First-principles data

Q³ α-cristobalite SiO$_2$(101) surface (4.9 SiOH nm⁻²), band of the Hf-O stretch of OH bonded to Ga and Hf (mixed with the skeletal bend at Ga bonded to two C and two O; one mode per cell) at the reacting site after the step Hf-O-H* + GaMe3 → Hf-O-GaMe2* + CH4 (earlier: HfCl4 binds at O-H and loses Cl as HCl, then H2O replaces the grafted group's Cl with OH, releasing HCl (three times)), simulation cell of 1.6 nm² / GGA-PBEsol (remark: such values missed their lab check in r2SCAN+rVV10; the product may have lower forms) / harmonic frequency ω 552 cm⁻¹